* Mo2GaC MAX phase in P63/mmc, Co substituting for Ga, 1 in 8: GGA-PBEsol density of states within about 0.4 eV of the Fermi level 0.638 states/eV per atom, spin polarisation near the Fermi level -10.61 %, net spin moment of the cell 2.222 μB, largest spin moment on one atom 1.580 μB
* MgIn<sub>8</sub>Bi<sub>6</sub> in R-3, neutral interstitial indium, calculated in a cell of 30 atoms: r²SCAN density of states within about 0.4 eV of the Fermi level 0.412 states/eV per atom
* In<sub>4</sub>N<sub>2</sub>AsSb in Pmm2, neutral antimony monovacancy, calculated in a cell of 32 atoms: HSE density of states within about 0.4 eV of the Fermi level 0.169 states/eV per atom
* TiTa<sub>2</sub>Nb<sub>5</sub>C<sub>4</sub> in P3m1, titanium-site manganese, on 1 of 4 sublattice sites: r2SCAN+rVV10 density of states within about 0.4 eV of the Fermi level 0.430 states/eV per atom, spin polarisation near the Fermi level 0.31 %, net spin moment of the cell 1.604 μB, largest spin moment on one atom 3.064 μB
* ordered SrRhGe<sub>0.5</sub>Si<sub>0.5</sub> in P4mm: HISS density of states within about 0.4 eV of the Fermi level 0.400 states/eV per atom
* IrAl<sub>3</sub> in P6<sub>3</sub>/mmc, iridium-site molybdenum, 25% Mo-doped: r2SCAN+SOC density of states within about 0.4 eV of the Fermi level 0.233 states/eV per atom
* Nb4WGe3 in C2/c: GGA-PBEsol (remark: doubtful: the average over energy may be far from the value at the Fermi level itself, and can even change the other way) density of states within about 0.4 eV of the Fermi level 0.545 states/eV per atom
* ordered Sc<sub>2</sub>Al<sub>0.5</sub>In<sub>0.5</sub>Si<sub>2</sub> in P4/m: WC density of states within about 0.4 eV of the Fermi level 0.412 states/eV per atom
* SrMgAuAg in R3m, strontium-site hafnium, on 1 of 13 sublattice sites: MS-PBEl density of states within about 0.4 eV of the Fermi level 0.458 states/eV per atom
* Ru<sub>2</sub>Ta<sub>2</sub>C<sub>3</sub> in P-1: HSE density of states within about 0.4 eV of the Fermi level 0.265 states/eV per atom
* Ta<sub>2</sub>Pd<sub>9</sub>Ni in P4/mmm, neutral nickel-on-tantalum antisite, calculated in a cell of 48 atoms: optPBE-vdW density of states within about 0.4 eV of the Fermi level 0.821 states/eV per atom, spin polarisation near the Fermi level -23.89 %, net spin moment of the cell 3.744 μB, largest spin moment on one atom 0.785 μB
* Sc<sub>5</sub>Te<sub>8</sub> in C2/m: LAK density of states within about 0.4 eV of the Fermi level 0.283 states/eV per atom
* ZrTa7Co2Ni2 in Cmm2: GGA-PBEsol density of states within about 0.4 eV of the Fermi level 0.917 states/eV per atom, energy of mixing from Ta4CoNi and Zr4CoNi in the Cmme structure 8.899 meV/atom
* Y<sub>2</sub>RuNi<sub>3</sub>Ga<sub>4</sub> in P-4m2, gallium-site aluminum (site 2 of 3), on 1 of 16 sublattice sites: GGA-PBEsol density of states within about 0.4 eV of the Fermi level 0.615 states/eV per atom
* MgTi4N5 in Immm, neutral N vacancy (site 2 of 3), 50-atom cell: r²SCAN density of states within about 0.4 eV of the Fermi level 0.320 states/eV per atom
* IrCuIn4 in P4/mmm, neutral Cu vacancy, 24-atom cell: r²SCAN density of states within about 0.4 eV of the Fermi level 0.432 states/eV per atom
* PtTiNb<sub>2</sub>S<sub>8</sub> in P3m1, niobium-site tungsten (site 2 of 2), on 1 of 8 sublattice sites: rev-vdW-DF2 density of states within about 0.4 eV of the Fermi level 0.374 states/eV per atom
* CaHf<sub>3</sub>N<sub>4</sub> in P6<sub>3</sub>/mmc, calcium-site sodium, on 1 of 6 sublattice sites: r2SCAN+SOC density of states within about 0.4 eV of the Fermi level 0.217 states/eV per atom
* Sn<sub>2</sub>Si<sub>6</sub>C<sub>5</sub>Ge<sub>3</sub> in Pm, neutral silicon monovacancy (site 3 of 6), calculated in a cell of 32 atoms: r²SCAN density of states within about 0.4 eV of the Fermi level 0.153 states/eV per atom
* Ti8Ta2C5 in P-1, neutral Ta vacancy, 30-atom cell: HSE density of states within about 0.4 eV of the Fermi level 0.435 states/eV per atom
* Sc<sub>4</sub>GaC<sub>2</sub>Sb in P-6m2, neutral carbon monovacancy, calculated in a cell of 32 atoms: rev-vdW-DF2 density of states within about 0.4 eV of the Fermi level 0.491 states/eV per atom
* Pt<sub>4</sub>Cu<sub>2</sub>Al<sub>9</sub> in P-1, copper-site silver, on 1 of 4 sublattice sites: r²SCAN density of states within about 0.4 eV of the Fermi level 0.202 states/eV per atom
* Hf<sub>3</sub>Ti<sub>3</sub>GeSi<sub>2</sub> in P31m, hafnium-site tantalum, on 1 of 9 sublattice sites: MVS density of states within about 0.4 eV of the Fermi level 0.462 states/eV per atom
* HfSnSe<sub>2</sub>Te<sub>2</sub> in P3m1, tellurium-site antimony (next to 3 Hf), on 1 of 8 sublattice sites: LDA density of states within about 0.4 eV of the Fermi level 0.373 states/eV per atom